Computed values

| crystal | symmetry | functional | remark | result |
|---|---|---|---|---|
| TiZrSr2O6 | Fm-3m | GGA-PBEsol | - | ΔE (vs. P4/mmm phase) -13.76 meV per atom |
| Ga2BC2 | I4/mmm | GGA-PBE | - | theoretical band gap 0.00 eV |
| TiBi2SrO6 | R32 | HSE | - | theoretical band gap 1.64 eV |
| Cu3AsS3 | R3c | vdW-DF-cx | - | atomic volume 17.3 Å^3/atom |
| Ru8GeSi7 | R3 | vdW-DF-cx | doubtful: the gap is so narrow that the bands may be inverted | directionally averaged hole effective mass (harmonic mean) 1.521 m_e |
| AlAgSeS | I212121 | MACE-MPA-0 (machine-learned potential) | - | B0 53 GPa |
| PtGe2 (platinum digermanide) | Cmce | MACE-MPA-0 (machine-learned potential) | - | frequency of the lowest Γ-point optical mode (negative values denote imaginary frequencies) 37.25 cm^-1 |
| WS3 (tungsten(VI) sulfide) | P6/mmm | GFN1-xTB (tight binding) | - | atomic volume 27.6 Å^3/atom |